Calculated properties

crystal, space group, system, theory, remark, result
RuCl2(CO)3(ads) on Al-precovered Ru(0001) with an Al areal density of 13.2 × 10^14 cm⁻², -, supercell area of 1.59 nm², rev-vdW-DF2, an adsorbed state may be short-lived; it may split as it lands; the search may have missed a lower arrangement of the layer, net Bader charge on the adsorbate -2.93 e; work function change on adsorption 0.30 eV; highest harmonic wavenumber of the adsorbate 2014 cm-1
gaseous SnMe(NMe2)3, -, name: tris(dimethylamido)(methyl)tin, G0W0@ωB97X-D3(BJ)//ωB97X-D3(BJ), not checked against measurements, "binding energy of occupied level 14 (counted from the highest, with levels of like energy grouped) 16.8 eV; binding energy of occupied level 15 (counted from the highest, with levels of like energy grouped) 19.7 eV; binding energy of occupied level 16 (counted from the highest, with levels of like energy grouped) 20.2 eV; binding energy of occupied level 17 (counted from the highest, with levels of like energy grouped) 22.5 eV; binding energy of occupied level 18 (counted from the highest, with levels of like energy grouped) 27.0 eV"
OsAl, Pm-3m, "Ti migration by the vacancy mechanism, on Al's site, paired with a vacancy of Al", r2SCAN, not checked against measurements; activation energies built on it missed their lab check, migration barrier (in all three dimensions) 4.58 eV; top of the highest hop in which the guest moves (above the lowest guest-vacancy pair) 4.58 eV
RhAl intermetallic, "Pm-3m, no. 221", "Fe diffusing by the vacancy mechanism, Al-site species + V_Al pair, chemical-potential range cut off by elemental precipitation or spontaneous vacancies, stability against other compounds not imposed", r2SCAN, this method missed its lab check; diffusion in real samples may be far faster, activation energy of diffusion with equilibrium vacancies (Rh-rich) 2.60 eV; activation energy of diffusion with equilibrium vacancies (Al-rich) 4.38 eV
IrF6/SiH4 process 4 IrF6 (gas) + 10 SiH4 (gas) -> Ir4Si5 (solid) + 5 SiF4 (gas) + 18 H2 (gas) + 4 HF (gas), -, -, CCSD(T) with measured sublimation enthalpies and rev-vdW-DF2's formation energy of the solid, -, reaction enthalpy at 298 K -66.30 eV
Ni2Al3, P-3m1, "dissolved Zr, rich limits set by the pure elements or spontaneous vacancies, ignoring other compounds", optB86b-vdW on r2SCAN geometries, the same calculation in r2SCAN missed its lab check; this route is in doubt, "equilibrium activation energy of diffusion by Ni vacancies, from its most stable site (Ni-rich) 6.33 eV; equilibrium activation energy of diffusion by Al vacancies, from its most stable site (Ni-rich) 2.35 eV; equilibrium activation energy of diffusion by Ni vacancies, from its most stable site (Al-rich) 2.23 eV; equilibrium activation energy of diffusion by Al vacancies, from its most stable site (Al-rich) 3.39 eV"
Pd2Si, P-62m, "Mn on Si's site, the lowest of the inequivalent sites", r2SCAN, -, Bader charge of Mn 0.90 e; magnetic moment of Mn 4.27 μB; relaxation volume 5.2 Å³; shortest Mn-Pd distance 2.54 Å; shortest Mn-Si distance 3.26 Å
zinc indium gallium oxide (ZnInGaO4), "R3m, no. 160", "vacant Ga lattice site, ordered approximant, net defect charge -3 e, 1×10²⁶ defects/m³, e-ph scattering omitted", r2SCAN + T-matrix and Boltzmann transport, "this method missed its lab check on dopants that give free carriers; the defect's scattering is probably a little low; the real, disordered material conducts heat much less well; a lower structure may have been missed; this charge state may not be the stable one", lattice thermal conductivity at 300 K (along c) 12.7 W/(m K)
amorphous Hf2Si2O5N2, -, "reaction Si-O + NH3 → Si-NH2 + H-O of one molecule with one Si-O bond, mean over 3 typical bonds", PBE0-D3(BJ) on r2SCAN+rVV10 geometries, "barely checked against measurements; a learned potential made the glass; probably about 0.2 eV too low, to judge by coupled cluster on molecules; the search is unsure in glasses with a metal; a higher saddle may lie on the way; includes the molecule's move from another atom, where it may react more easily; at some sites a higher saddle may lie on the way", activation barrier (from the molecule's lowest state beside the bond) 1.90 eV
Gd-doped polar orthorhombic HfO2 (Pca2₁) with Gd on 6.25% of cation sites and charge-compensating vacancies on 1.56% of O sites, -, "(001) layer under equibiaxial strain of +3%, one Hf30Gd2O63 special quasi-random cell, domain-wall-free polarization reversal through the tetragonal phase", LDA, not checked against measurements, "energy of the reversed state relative to the start, with the dopants left in place 18.0 meV per formula unit; spontaneous polarization (half the charge switched along c) 42.4 μC/cm²"
a Ga dangling bond (backed by three As) near the interface of Al2O3 on In0.5Ga0.5As(110), -, "1.2 Å into the In0.5Ga0.5As from interface 1, the upper (110) face of In0.5Ga0.5As against Al2O3, total charge 0, reaction: Ga-H → bare Ga + H on a nearby anion", r2SCAN + harmonic transition-state theory, one path at one site in one model; only H's modes are counted; no tunnelling; not checked against measurements, "kinetic isotope effect on the forward rate, hydrogen over deuterium (at 125 °C) 1.9; kinetic isotope effect on the forward rate, hydrogen over deuterium (at 400 °C) 1.6; kinetic isotope effect on the reverse rate, hydrogen over deuterium (at 125 °C) 5.3; kinetic isotope effect on the reverse rate, hydrogen over deuterium (at 400 °C) 2.8"
isolated slab with 6 metal-atom layers built from bulk P42/nmc ZrO2 in the (101) orientation, -, "indexed with a = 3.6 Å, b = 3.6 Å, c = 5.2 Å, no adsorbates, Ca-doped in the second cation layer, 1 Ca on Zr sites and 1 O vacancy per 45 Å² cell", r2SCAN+rVV10, not checked against measurements, solution energy (taking up rock-salt CaO and giving off monoclinic ZrO2) -0.599 eV per Ca; change on doping in the vacuum-level step (face near the dopants minus far face) -0.86 eV
Pd, Fm-3m, "Br trapped at a vacancy, Br next to 12 Pd, including the vacancy's formation, Br taken from HBr with release of H2", PBEsol on rescaled r2SCAN geometries, "not checked against measurements; run without spin, though r2SCAN would give the crystal moments", solution energy (without zero-point energy) 1.58 eV; solution energy (with zero-point energy from r2SCAN) 1.56 eV
α-cristobalite SiO2(101) with a single-silanol density of 4.9 nm⁻², -, "reaction O-Mg(C5H5)* + N2H4 → O-Mg(NHNH2)* + CpH (co-reactant's ligand exchange; following O-H* + MgCp2 → O-Mg(C5H5)* + CpH; the grafted Mg is bonded to one O and one OH of the surface), cell area 1.63 nm²", rev-vdW-DF2//r2SCAN+rVV10, r2SCAN+rVV10 missed its lab check on barriers; a lower path may exist, activation barrier (from the adsorbed state) 1.00 eV; transition-state energy (relative to the separated reactants) -0.06 eV
alpha-Al2O3, "R-3c, no. 167", "Ba_Al, q = -1, Ba displaced from the lattice site after relaxation", PBEsol (partly with r2SCAN force constants) + T-matrix, not checked against measurements; the defect's scattering is probably a little low; a charged defect's resonance can depend on the cell's size, "lowest resonant phonon-scattering frequency (sharp or broad, from the scattering phase shifts) 3.7 THz"
"germanium (111), monolayer hydrogen-terminated (one H per top Ge atom), after 4.8 H per nm² are replaced by chlorine", -, "removal of one surface atom as GeCl4(g), 1.25 nm² supercell", rev-vdW-DF2//r2SCAN+rVV10, not checked against measurements; an upper bound, "removal energy (at the easiest site found, with any ligands taken from the surface) 4.38 eV"
otherwise H-terminated Si(110), -, "reaction SnCl4(g) → SnCl3* + Cl* (dissociative adsorption) at two top atoms that face each other across a trough (bare Si and bare Si), 1.25 nm² supercell", r2SCAN+rVV10, -, length of the new Sn-Si bond in the product 2.63 Å; length of the new Cl-Si bond in the product 2.09 Å
oxidative addition reaction PtCl2(CO)2 + H2S → PtH(SH)Cl2(CO)2 in the gas phase, -, -, transition-state theory with Eckart tunneling on ωB97M-V//ωB97X-D3(BJ), this method missed its lab check on rates; may be far slower at low pressure, "log10 of the rate constant in cm³ molecule⁻¹ s⁻¹ (100 °C, high-pressure limit) -35.9; log10 of the rate constant in cm³ molecule⁻¹ s⁻¹ (200 °C, high-pressure limit) -31.1; log10 of the rate constant in cm³ molecule⁻¹ s⁻¹ (300 °C, high-pressure limit) -28.0; log10 of the rate constant in cm³ molecule⁻¹ s⁻¹ (400 °C, high-pressure limit) -25.8"
ordered Hf0.5Zr0.5O2, "Pc, no. 7", "(C_O–N_O) defect complex, polar orthorhombic phase, Hf and Zr in alternate (001) planes, charge 0, spin 1/2, on the O site with 2 Hf and 2 Zr at a mean 2.19 Å and the O site with 2 Hf and 2 Zr at a mean 2.19 Å, about C1 symmetry, nucleus: O with 2 Zr at 2.03 to 2.18 Å and 1 Hf at 2.10 Å, 2.73 Å from the atom with the most spin", PBEsol on HSE06 geometries, -, isotropic ¹⁷O hyperfine coupling a -6.34 MHz; axial ¹⁷O hyperfine coupling b (A∥ = a + 2b) -4.07 MHz; quadrupole coupling eQVzz/h of ¹⁷O 1.14 MHz; net spin on the atom (in its Voronoi cell) 0.032 electrons
4H-SiC, P63mc, "P on Si's site next to interstitial N, 4H polytype, charge +1, C1 symmetry, local vibrational mode: the 3rd highest of 4", r2SCAN, may lie within the host's longitudinal optical band, isotope shift of the harmonic wavenumber (¹⁵N in place of ¹⁴N at the defect's N) -24.0 cm-1
Ta3N5 glass, -, "reaction Ta-N + H2 → Ta-H + H-N of one molecule with one Ta-N bond, one representative bond of length 2.15 Å between the attacked Ta (bound to 6 N) and the departing N (bound to 4 Ta, at 77°, 103° and 163° to the bond)", rev-vdW-DF2 on r2SCAN+rVV10 geometries, the same calculation in r2SCAN+rVV10 missed its lab check on reaction energies; a learned potential made the glass; the search is unsure in glasses with a metal; the attacked bond doesn't fully break, "reaction energy (from the free gas and the empty glass, negative if favourable) 0.77 eV"
sublimation of CdI2, -, "layered P3m1 structure, 13 f.u. per primitive cell", r2SCAN-D4//rev-vdW-DF2, the same calculation in rev-vdW-DF2 missed its lab check on differences between like compounds, static sublimation energy (no vibrations) 140.9 kJ/mol; sublimation enthalpy at 298 K (estimated as the static energy minus 2RT) 136.0 kJ/mol; D4 dispersion part of the static sublimation energy 32.9 kJ/mol
reaction Ir(C2H4)2(acac)* → Ir(C2H4)2* + acac* on Ir(211) precovered with 2.2 Si per nm², -, "1.82 nm² cell, acac: acetylacetonate", optB88-vdW//rev-vdW-DF2, the same calculation in rev-vdW-DF2 missed its lab check on clean surfaces' barriers, energy of the transition state relative to the gas-phase reactant -3.04 eV
"yttrium-doped cubic SrTiO3 (space group Pm-3m), 6.25% Sr-site substitution, 1.0×10²¹ cm⁻³", -, "periodic neutral impurities, r2SCAN lattice of the undoped host, spin-orbit coupling neglected", r2SCAN, not checked against measurements; forms that distort the whole host were lower, Fermi level above the conduction band edge (undoped host with as many electrons in rigid bands) 0.151 eV; density of states at the Fermi level (undoped host with as many electrons in rigid bands) 1.3e+22 per eV per cm³
monoclinic HfO2, P21/c, "F on O's site next to Zr on Hf's site, charge 0, spin 1/2, on the O site with 3 Hf at a mean 2.08 Å, about C1 symmetry, nucleus: Hf with 7 O at 2.05 to 2.25 Å, 3.36 Å from the atom with the most spin", HSE06, hardly checked against measurements for such a metal; the isotropic part lacks core polarization, isotropic ¹⁷⁷Hf hyperfine coupling a 16.3 MHz; axial ¹⁷⁷Hf hyperfine coupling b (A∥ = a + 2b) -0.42 MHz
HfSiO4, I41/amd, "Fe on Hf's site, in its lowest form at each charge", r2SCAN, the supercell may bias an open shell's anisotropy; not checked against measurements, "lowest principal value of the elastic dipole (positive if it expands the crystal) (charge -1, Fermi level at the valence band top) -4.5 eV; middle principal value of the elastic dipole (positive if it expands the crystal) (charge -1, Fermi level at the valence band top) -4.5 eV; highest principal value of the elastic dipole (positive if it expands the crystal) (charge -1, Fermi level at the valence band top) -0.1 eV"
"Si-H bond of Si(SiH3)(OH)2-H, a cluster model of Si, cleaved in water by HF with H3O⁺", -, associative route in 1 M pre-associated etchant with 3 extra explicit solvent waters, LC-ωPBE-D3(BJ)/SMD//B3LYP-D4, this method missed its lab check; the change with temperature is unreliable, "log10 of the Eyring rate per bond in s⁻¹ (80 °C, 1 mol/L of preassociated etchant) 0.6"
borophosphosilicate glass with three B and two P to 14 Si (modelled as Si28B6P4O75), -, "reaction Si-O + HBr → Si-Br + H-O of one molecule with one Si-O bond, at one 1.63 Å bond picked as typical, with the attacked Si bonded to 4 O, and the leaving O to 2 Si at an angle of 141° to the bond, in the product", r2SCAN+rVV10, the glass is a bond-switching model, distance from the attacked Si to the leaving O 3.16 Å; distance from the attacked Si to the molecule's Br 2.23 Å; distance from the molecule's Br to the transferred H 2.40 Å; distance from the leaving O to the transferred H 0.97 Å
tungsten sulfide (WS2), "P63/mmc, no. 194", 2H phase, optB88-vdW, -, lattice constant a 3.194 Å; lattice constant c 12.537 Å
gas-phase proton-transfer reaction TiH3I + H2 → TiH4 + HI, -, -, ωB97X-D3(BJ), -, reaction entropy at 298 K and 1 bar 7.6 J/(mol K); zero-point contribution to the reaction enthalpy -0.8 kJ/mol
amorphous In-Zn oxide (In:Zn = 1:3), -, "11 O atoms (those within 4 Å of the defect) at an O vacancy (charge +2; the missing O was bonded to 1 In and 3 Zn; nearest metals Zn at 2.2 Å, Zn at 2.2 Å, In at 2.6 Å, Zn at 2.6 Å and Zn at 3.5 Å)", r2SCAN, "not checked against measurements; a learned potential made the glass; without the cell's charged background, about 0.2 eV higher per unit of positive charge", mean initial-state O 1s binding-energy shift (relative to the same atoms without the defect) 0.26 eV
aluminum nitride (AlN), -, "(Ga_Al–N_i) defect complex, charge +2, spin 1/2, about C1 symmetry, nucleus: N with 1 N at 1.18 Å and 1 Al at 1.94 Å, part of the defect and with the most spin", HSE06, -, net p spin on the atom (in its PAW sphere) 0.395 electrons